[r2SCAN molecular dynamics] rearranged form of bare monoclinic HfO2(001), then modified (added HCl: 0.9 per nm²), recoil ejection of Hf from the surface, kick along the outward normal to Hf, 5 Hf-O and 1 Hf-Cl bonds to the surface, 1.97 Å below the highest atom, 1.06 nm² cell at 0 K, one trajectory at 17.58 eV recoil (remark: may be off, as the trajectory didn't conserve energy well): gain in potential energy (at 112.3 fs) = 11.15 eV, gain in potential energy (at 145.3 fs) = 10.97 eV, gain in potential energy (at 182.8 fs) = 11.83 eV, gain in potential energy (at 224.8 fs) = 13.36 eV